ionizing collision of an electron with a free SiOI molecule producing SiO + I⁺ + 2e | ωB97M-V//ωB97X-D3(BJ) (remark: not checked against measurements) | minimum energy thermochemically required for the reaction at 0 K 10.68 eV
RuCp2 adsorbed on amorphous Al2O3 with 7.2 OH per nm², coverage 0.90 per nm², intact | RPA@PBEsol//r2SCAN+rVV10 (remark: not checked against measurements; one small patch, and a learned potential made the glass; the surface is metastable, as it has a lower form) | adsorption energy E_ads (negative = exothermic) -0.57 eV
adsorbate-free GaP(110), reaction N (adatom) + P (top layer) → N (top layer) + P (adatom) (an adatom's exchange into the top layer), 1.25 nm² cell | HSE06-D3(BJ)//r2SCAN+rVV10 (remark: not checked against measurements) | net energy change on reaction, ΔE 0.96 eV | ΔEr to the product at the lowest-energy site found -0.15 eV
graphene-supported Ta_4 cluster, unreacted with the surface | r2SCAN+rVV10 (remark: this method missed its lab check) | energy of the heaped or upright form less the flat-lying form -1.07 eV
the gas-phase dissociation Ge(vinyl)3⁻ → Ge(vinyl)2 + C2H3⁻ | ωB97M-V//ωB97X-D3(BJ) (remark: not checked against measurements) | dissociation energy at 0 K 3.18 eV
low-density a-InGaZnO4 (ρ = 5.24 g/cm³), Ga atom (bonded to 4 O; 3.35 Å from the defect) at interstitial H (charge +1; as a hydroxyl; nearest metals In at 2.4 Å, In at 2.6 Å, Ga at 2.9 Å, Ga at 3.0 Å and Zn at 3.2 Å) | LAK on r2SCAN geometries (remark: such values missed their lab check; a learned potential made the glass) | ⁷¹Ga quadrupolar coupling constant C_Q 13.7 MHz
free-standing (101) slab of monoclinic (P21/c) HfO2 with 8 cation layers, with 2 H2O taken up on each face per 41 Å² cell | r2SCAN+rVV10 (remark: not checked against measurements; sensitive to the arrangement of H) | magnitude of the vacuum-level offset between the two faces 0.01 eV | ionisation energy change ΔIE from the bare film (bulk band-edge reference, two-face average) 0.79 eV
the gas-phase dissociative ionization e⁻ + AsS → As + S⁺ + 2 e⁻ | ωB97M-V//ωB97X-D3(BJ) (remark: not checked against measurements) | minimum energy thermochemically required for the reaction at 0 K 14.36 eV
amorphous In-Zn oxide (In:Zn = 1:5), Zn atom (bonded to 4 O; 2.76 Å from the defect) at interstitial H (charge +1; as a hydroxyl; nearest metals Zn at 2.4 Å, Zn at 2.4 Å, Zn at 2.4 Å, Zn at 2.5 Å and Zn at 2.5 Å) | DFT-r2SCAN (remark: not checked against measurements; a learned potential made the glass; without the cell's charged background, about 0.2 eV higher per unit of positive charge; with the core hole its sign may differ) | initial-state chemical shift of the Zn 1s binding energy from its mean in the defect-free film 0.20 eV | initial-state Zn 1s core-level binding energy shift relative to the same atom in the defect-free structure 0.12 eV
initially clean Al(100) after adsorption of 6.3 O atoms per nm², reaction O(g) → O(surface), 1.27 nm² cell | RPBE//r2SCAN+rVV10 (remark: r2SCAN+rVV10 missed its lab check; a rebuilt layer, which a real surface needn't reach) | avg. reaction energy, zero to current coverage -7.07 eV
SiH3(NiPr2) on AlN(0001) where each top Al atom carries either NH2 (three in four) or NH3 (one in four), coverage 1.00 per nm², intact | HSE06-D3//r2SCAN+rVV10 (remark: not checked against measurements; the slab has an unscreened polarization field) | adsorption energy E_ads (negative = exothermic) -0.56 eV
vanadium trialuminide in I4/mmm, 0.2 at.% excess V, D022 structure | PBEsol + transition-state theory with r2SCAN vibrations (remark: the same calculation in r2SCAN missed its lab check on diffusion in compounds; a lower path may exist) | Ea(Al, ⊥ c, 300 °C) for net transport, non-tracer 2.17 eV | common logarithm of the basal-plane net-transport diffusivity (not the tracer value) of aluminum in cm²/s at 100 °C -31.4 | common logarithm of the basal-plane net-transport diffusivity (not the tracer value) of aluminum in cm²/s at 300 °C -21.1 | common logarithm of the basal-plane net-transport diffusivity (not the tracer value) of aluminum in cm²/s at 400 °C -18.3
the gas-phase reaction BH2(NEtMe) → BH3 + MeN=CHMe | CCSD(T)//PBE0-D3(BJ) (remark: not checked against measurements; the saddle lies below the separated products) | ΔH^‡(298 K), single step 212.2 kJ/mol
gas-phase ion-pair formation e⁻ + NiCp2 → NiCp⁺ + Cp⁻ + e⁻ | B2GP-PLYP-D3(BJ)//ωB97X-D3(BJ) (remark: not checked against measurements) | minimum energy thermochemically required for the reaction at 0 K 8.57 eV
the gas-phase reaction GeH3(NH2) → GeH2 + NH3 | r2SCAN-D4//PBE0-D3(BJ) (remark: not checked against measurements) | ΔH_298K for the reaction 157.7 kJ/mol
diamond cubic Si in Fd-3m, vanadium (V, which isn't a vacancy) on Si's site, charge 0, spin 1/2, about D2d symmetry, nucleus: V with 4 Si at 2.45 to 2.46 Å, part of the defect and with the most spin | PBEsol on HSE06 geometries (remark: not checked against measurements; the ground state is unsure; not a gapped ground state in this method; sensitive to the k-mesh) | ⁵¹V nuclear quadrupole coupling constant (NQCC) -1.67 MHz
β-Si3N4(0001) (OH: 6.0 nm⁻², NH: 6.0 nm⁻²), etch step (*N)SiF3 + H2O(g) → *NH + SiF3(OH)(g) (H2O breaking the last Si-N back bond; once the site has reacted with 2 HF), 1.50 nm² cell | r2SCAN+rVV10 (remark: not checked against measurements; the surface is metastable, as it has a lower form) | pre-reaction adsorption energy (negative = favorable) -0.63 eV | energy of the separated products relative to the separated reactants -0.37 eV | ΔE (separated reactants → adsorbed products) -1.15 eV | desorption energy of the gas-phase product 0.78 eV
Ir(acac)3 adsorbed on Ir(111) precovered with 3.7 NH per nm², 1.61 nm² cell, acac: acetylacetonate | rev-vdW-DF2 (remark: the search may have missed a lower arrangement of the layer) | q_Bader(ads) -0.07 e | Δφ on adsorption -0.21 eV | highest unscaled harmonic adsorbate frequency ω_max 3102 cm⁻¹
In-Ga-Zn oxide (amorphous, 3:1:1 metal atomic ratio), O atom (bonded to 2 In and 1 Ga at 1.86 to 2.16 Å), defect-free, quenched sample 2 | HSE06 on r2SCAN geometries (remark: such values missed their lab check; a learned potential made the glass) | ¹⁷O quadrupole coupling C_Q (eQV_zz/h) 2.12 MHz
α-cristobalite SiO2(101) with a single-silanol density of 4.9 nm⁻², band of the rock of CH3 bonded to In (mixed with the motion of the slab's own bonds; 4 modes per cell) at the reacting site after the step O-H* + InMe3 → O-InMe2* + CH4, 1.6 nm² cell | r2SCAN+rVV10 (remark: the product may have lower forms; less sure, as it couples to atoms that were held) | participation of the named motion in the band 69 %
periodic bulk crystal of MgF2 in P42/mnm, etch reaction MgF2(s) + HCOOH(g) → MgF(HCOO)(g) + HF(g) | rev-vdW-DF2//r2SCAN+rVV10 (remark: only r2SCAN+rVV10 has a lab check's verdict) | overall reaction energy per atom removed 3.45 eV
gaseous MnI(CO)2, name: dicarbonyliodomanganese | ωB97M-V without VV10//ωB97X-D3(BJ) (remark: not checked against measurements) | static electronic polarizability (αxx + αyy + αzz)/3 16.1 Å3
Ta(CH3)2(NH2)Cl2(ads) → Ta(CH3)(NH2)Cl2(ads) + CH3(ads) on ε-TaN(10-11) (N termination) | optB88-vdW//rev-vdW-DF2 (remark: the same calculation in rev-vdW-DF2 missed its lab check) | energy barrier for the surface reaction from the adsorbed initial state 0.35 eV
sinoite (disilicon dinitride oxide), Co incorporated on the Si sublattice | r2SCAN with HSE06 band edges (remark: this method missed its lab check on levels) | 0–0 transition energy for hole capture starting from charge state -2 3.91 eV | dFC (hole capture, initial charge state -2) 0.67 eV | average vibrational quantum for hole capture by a center of charge -2 107 meV | HR factor S, lower limit (h⁺ capture, charge state -2) 6.2 | classical hole capture barrier from the configuration coordinate diagram (initial charge -2) 3.96 eV | FWHM at room temperature of the luminescence from hole capture by a centre of charge -2 0.64 eV
polar orthorhombic (Pca21) HfO2 with Cd on 3.12% of the cation sites and compensating vacancies on 1.56% of the O sites, stress-free, one quasi-random Hf31CdO63 cell, uniform polarization reversal through the tetragonal structure | HSE06 on r2SCAN+rVV10 geometries (remark: not checked against measurements) | ferroelectric switching energy barrier 62.1 meV per formula unit
Mo_S point defect in suspended monolayer 2H-MoS2 | r2SCAN+rVV10 | q at EF = E_VBM + Eg/2 0.00 e
amorphous In-Ga-Zn oxide (In:Ga:Zn = 1:3:2), In atom (neighbours O at 2.01, 2.12, 2.17 and 2.59 Å; H at 1.69 Å; nearest metal Ga at 3.07 Å; 1.7 Å from the defect) at an O vacancy holding two H (charge 0; as two H on metals; the missing O was bonded to 2 In and 1 Ga; nearest metals In at 1.8 Å, Ga at 1.8 Å, In at 2.3 Å, Ga at 3.1 Å and Ga at 3.2 Å) | DFT-r2SCAN (remark: such values missed their lab check, which had only other elements; a learned potential made the glass) | ¹¹⁵In quadrupole coupling C_Q (eQV_zz/h) -476 MHz | EFG asymmetry parameter η 0.21
SiBr2I* on Si-terminated TiSi2(021) (C49 phase, cell with a < c < b) | rev-vdW-DF2 (remark: the surface itself rearranges; a bond is so stretched that an adsorbate may be little more than its pieces; some starts fell apart, so it may be short-lived) | r(Br–Si) within the adsorbate 2.27 Å | r(Si–I) within the adsorbate 2.80 Å
Cu2O(100) with 5.6×10¹⁴ cm⁻² bridging OH (copper native oxide model), reaction C6H6N* + H* → aniline at a full inhibitor layer of aniline (bound by aniline + OH* → C6H6N* + H2O; 4.2 per nm²), 1.43 nm² cell | HSE06-D3(BJ)//r2SCAN+rVV10 (remark: r2SCAN+rVV10 missed its lab check on layers' densities and losses) | ΔE_rxn to the adsorbed products 2.01 eV | reaction energy with products at infinite separation 4.08 eV | by-product desorption energy 2.07 eV
Ge dangling bond (backed by two Ge and one O) with added OH near the interface of HfO2 on Ge(001), 0.3 Å into the Ge from interface 2, the lower (001) face of Ge against HfO2 | DFT-r2SCAN (remark: one site in one model; shallow levels aren't counted; a lower structure may be missing; the passivant also bonds to other atoms; includes a wider rearrangement of the stack) | thermodynamically stable charge state across the entire band gap of Ge 0.00 e
gaseous LuH3, name: lutetium trihydride | binary-encounter-Bethe (BEB) theory on Hartree-Fock orbitals with an ωB97M-V threshold (remark: not checked against measurements; Hartree-Fock's electronic state may differ from DFT's) | ⟨σ_ion v⟩ for Maxwellian electrons at kT_e = 2 eV 3.7e-16 m³/s | ⟨σ_ion v⟩ for Maxwellian electrons at kT_e = 3 eV 2.6e-15 m³/s | ⟨σ_ion v⟩ for Maxwellian electrons at kT_e = 5 eV 1.4e-14 m³/s | ⟨σ_ion v⟩ for Maxwellian electrons at kT_e = 10 eV 5.7e-14 m³/s
bare W(110) surface, reaction HfCp(OMe)3 → C8H13HfO3* + H* (by C-H scission; HfCp(OMe)3 = (cyclopentadienyl)trimethoxohafnium) at a full inhibitor layer of acetic acid (bound by AcOH → C2H3O2* + ½ H2; 7.4 per nm²), 1.48 nm² cell, gas at 10 Pa | transition-state theory on optB88-vdW//r2SCAN+rVV10 (remark: not checked against measurements; assumes that the H is carried off; the inhibitors move aside, over an unknown barrier; with estimated vibrations) | log10 of the net rate per site in s⁻¹ at 150 °C, ignoring competing reactions -32.2 | log10 of the net rate per site in s⁻¹ at 250 °C, ignoring competing reactions -27.5 | log10 of the net rate per site in s⁻¹ at 350 °C, ignoring competing reactions -24.3